DFT results

* CI3F [Pnma, orthorhombic]: PET-MAD-S 1.6+D3(BJ) (machine-learned potential) B_0 10 GPa
* Pt4Co4Ge [I4/mmm, tetragonal]: PBEsol B_0 230 GPa
* Sn3O [P4/mmm, tetragonal]: HSE06 calculated band gap E_g 0.0 eV
* La2Ru3Pd4 [Fmmm, orthorhombic]: HSE06 (remark: doubtful: it includes the strain energy of another functional's geometry) ΔE_f -0.5 eV per atom